When initially bare Si(111), with adatoms and rest atoms (2×2), after adsorbing 7.8 Cl per nm² (1.53 nm² cell) is calculated with r²SCAN+rVV10 (remark: a rebuilt layer, which a real surface needn't reach; from a provisional projection), the ICOHP(Cl-Si), mean for added Cl bonded to 1 Si is -7.18 eV and the average covalent bond order ICOBI between Cl and Si for newly added Cl bonded to 1 Si is 0.91.